[OFR2] PtNi2Cu3Al6 (space group No. 99), neutral Ni-on-Cu antisite (next to 8 Al, 5 Cu and 1 Ni), 48 atoms per supercell: density of states within about 0.4 eV of the Fermi energy = 0.262 states/eV per atom
[HSE06] KSnH (space group No. 40), (100) facet, 11.7 Å thick: computed minimum direct energy gap = 0.713 eV
[LDA] BaSrCoWO6 (space group No. 216), neutral Ba-site vacancy, 40 atoms per supercell (remark: not the ground state): density of states within about 0.4 eV of the Fermi energy = 0.387 states/eV per atom, spin polarization near EF = -75.80 %, net spin magnetic moment per cell = 13.97 μB, highest spin magnetic moment among all atomic sites = 2.712 μB
[HSE06] CdAs2 (space group P21/c), (001) surface, 4.1 Å film: conduction band minimum below the vacuum level = 4.38 eV
[PBEsol] Ga5ScN6 (space group No. 12): atomic volume = 9.7 Å³ per atom
[HISS] ilmenite-type nickel titanium trioxide (remark: not the ground state): computed band-gap energy = 4.96 eV
[HSE06] SnGe5 (space group No. 186), neutral Ge-site vacancy (site 4 of 5), 48 atoms per supercell: computed energy separation between the highest filled and lowest empty states = 0.000 eV
[LDA] AgTlO2 (space group R-3m), (10-10) surface, 9.9 Å film: density of states within about 0.2 eV of the Fermi energy = 0.686 states/eV per atom
[PBEsol] BaCaPt (space group No. 129), (100) facet, 11.8 Å thick: work function = 2.62 eV
[BLYP] CaRhSb2 (space group No. 129), (100) facet, 8.6 Å thick: work function = 3.57 eV
[rVV10] dimagnesium germanide (Mg2Ge) (space group No. 189), (10-10) facet, 18.5 Å thick: work function = 3.82 eV
[r²SCAN+rVV10] Mg14CrGa (space group No. 187), neutral Cr-on-Mg antisite (next to 1 Cr, 1 Ga and 10 Mg), vs. pure elements, 32 atoms/cell (remark: doubtful: it includes the strain energy of another functional's geometry): defect formation enthalpy ΔHf = 0.83 eV